Simulation summary

At the DFT (PBEsol) level, RuCo4Si5 (Cmmm) shows a density of states within about 0.2 eV of the Fermi level of 0.627 states/eV per atom, a spin polarisation near the Fermi level of -17.64 % and a largest spin moment on one atom of 0.453 μB.

At the r2SCAN50 level, CuAgNa$_2$Te$_2$ (P$\bar{6}$m2, hexagonal) shows a computed smallest direct gap of 3.666 eV.

According to DFT (r2SCAN), InZn$_2$FeN (P4/mmm, tetragonal) (remark: not the ground state; doubtful: the cell isn't fully relaxed) has an energy of formation of 0.3 eV/atom.

According to DFT (r2SCAN), C$_8$H$_6$N$_2$O$_2$Te$_4$ (P$\bar{1}$, triclinic) (at 1.5 gigapascals) has a density of states within about 0.4 eV of the Fermi level of 0.067 states/eV per atom.

According to DFT (PBEsol), CoK$_2$Te$_2$ (Ibam, orthorhombic) (without spin polarization) has an energy relative to the ferromagnetic start of 130.7 meV per Co atom.

At the SOGGA level, MoW$_4$Nb$_3$ (I4/mmm, tetragonal) shows a volume of 16 Å³/atom.

According to PET-OMat-S (machine-learned potential), Mo$_2$ZrHfN$_4$ (R3m, rhombohedral) has a volume of 11 Å³/atom.

According to DFT (PBEsol), Al$_3$Pd$_4$La$_2$Si (P$\bar{4}$m2, tetragonal) (+2.4% (100) biaxial strain, out-of-plane dimension fixed) has an energy relative to the unstrained cell of 16.19 meV/atom and a mean in-plane stress, positive in tension of 5.439 GPa.